Calculated properties

| Crystal | Space group | Theory | Remark | Result |
|---|---|---|---|---|
| Au<sub>2</sub>SiSb | R-3m | PET-OMAD-S (machine-learned potential) | without LO-TO splitting | highest-frequency Γ mode without LO–TO splitting 252 1/cm |
| ordered In<sub>0.6</sub>Al<sub>0.4</sub>Sb | I-4m2 | rev-vdW-DF2 | - | ΔE<sub>f</sub> -0.09 eV/atom |